Calculated properties

* beryllium fluoride (BeF$_{2}$) (P1, triclinic): r²SCAN+rVV10 static k value 2.6
* LaBiO$_{2}$Br$_{2}$ (P2$_{1}$/m, monoclinic): r²SCAN+D4 static k value 19.3
* KAuSe (Pmma): r²SCAN+rVV10 static k value 9.0
* Pb$_{2}$IF$_{3}$ (P4/nmm, tetragonal): r²SCAN+rVV10 static k value 37.9